DFT results

Cs2VMnF6 [Fm-3m], cell parameters taken from Rb2VMnF6; DFT-r2SCAN (remark: without LO-TO splitting); highest optical phonon frequency at Γ: 487 cm⁻¹